## nitrided SiO₂ on the (0001) and (000-1) faces of 4H-SiC, model's 2 C atoms bonded to three Si and one H in the 4H-SiC in a stack
PBEsol on HSE06 geometries results
remark: atoms' shifts narrowly missed their lab check; one small model of the interface
mean initial-state C 1s binding-energy shift (relative to the mean line inside the 4H-SiC): 0.36 eV
lowest initial-state C 1s binding-energy shift (relative to the mean line inside the 4H-SiC): 0.14 eV
highest initial-state C 1s binding-energy shift (relative to the mean line inside the 4H-SiC): 0.58 eV

## TaC–monoclinic HfO₂–TaC junction with all three layers (001)-oriented, model's 10 C atoms bonded to five Ta and one Hf in the electrode in a stack
PBEsol on r²SCAN geometries results
remark: atoms' shifts narrowly missed their lab check; one small model of the interface
mean initial-state C 1s BE shift vs. the mean BE inside the electrode: -0.08 eV
lowest C 1s binding energy shift in the initial-state approximation, relative to the average binding energy in the electrode interior: -0.21 eV
highest C 1s binding energy shift in the initial-state approximation, relative to the average binding energy in the electrode interior: 0.20 eV